Computed values

Calculations on SnF4 on an otherwise clean Cu(111) surface (molecularly adsorbed at 1.14 per nm²) with rev-vdW-DF2 (remark: partly dissociated, with a bond stretched by over 18%) yield a shortest bond from adsorbate F to surface Cu of 2.00 Å.